- α-cristobalite SiO2(101) slab bearing 4.9 single silanols (≡Si-OH) per square nanometer of surface, band of the O-H stretch of weakly hydrogen-bonded OH bonded to Hf and Si (one mode per cell) at the reacting site after the step O-HfBr3* + H2S → O-HfBr2(SH)* + HBr (earlier: HfBr4 binds at O-H and loses Br as HBr), in-plane cell area of 1.6 nm²: DFT-PBEsol (remark: the product may have lower forms) average interatomic distance in the bonds that stretch 0.993 Å
- InGaZnO4 (amorphous, surface OH: 6.9 nm⁻²), band of the Ga-O stretch of OH bonded to Ga and In (one mode per cell) at the reacting site before the step O-GaMe2* + H2O → O-GaMe(OH)* + CH4 (earlier: GaMe3 binds at O-H and loses Me as CH4), in-plane cell area of 1.2 nm²: r²SCAN+rVV10 (remark: one small patch, and a learned potential made the glass) average interatomic distance in the bonds that stretch 1.898 Å, longitudinal interatomic force constant (Cartesian IFC) of the bond 10.0 eV/Å²